DFT results

HSE run on NbMnRhAl (F-43m) finished: lowest optical phonon at the zone centre (negative if imaginary) = 221.3 cm⁻¹
r²SCAN run on trigonal Pb₃SSe₂ (P-3m1, No. 164), ε_biax = -1.5% in the (0001) plane finished: lowest optical phonon at the zone centre (negative if imaginary) = 27.97 cm⁻¹
DFT-LDA run on rhombohedral HgMgSeTe (R3m, No. 160) finished: lowest optical phonon at the zone centre (negative if imaginary) = 24.74 cm⁻¹
PET-MAD-S 1.6 (machine-learned potential) run on monoclinic Mg₂Zn₅STe₆ (Cm, No. 8) finished: lowest optical phonon at the zone centre (negative if imaginary) = 30.65 cm⁻¹
DFT-LDA run on tetragonal K₂SeCl₄I₂ (I4/mmm, No. 139) finished: lowest optical phonon at the zone centre (negative if imaginary) = -54.55 cm⁻¹
PET-OMat-S+D3(BJ) (machine-learned potential) run on orthorhombic Cu₂HgSiS₂Se₂ (Fmm2, No. 42) finished: lowest optical phonon at the zone centre (negative if imaginary) = 25.05 cm⁻¹
GGA-PBEsol run on trigonal Pb₃Sn₃S₂Se₄ (P-3m1, No. 164) finished: lowest optical phonon at the zone centre (negative if imaginary) = 31.59 cm⁻¹
rVV10 run on trigonal TiPt₃S₃Se₅ (P3m1, No. 156) finished: lowest optical phonon at the zone centre (negative if imaginary) = 20.98 cm⁻¹